Computed values

thermal ALD of CoSi2 on Co/Si-terminated CoSi2(110) from Co(CH2CHCH2)(CO)3, then SiH3N(CH3)2, doses: 10 Pa for 2 s then 100 Pa for 10 s, with 5 s purges
functional: a mean-field microkinetic model on rev-vdW-DF2 (worse than guessing on published processes)
remark: this model missed its lab check; the model has no sink for the precursor's carbon, so any that stays limits growth; no growth of CoSi2, with solid C favoured; that may be false, as this functional puts deposition too far uphill; not yet steady
net Co deposition per ALD cycle at 100 °C: 0.018 atoms/nm²
net Si deposition per ALD cycle at 100 °C: 0.037 atoms/nm²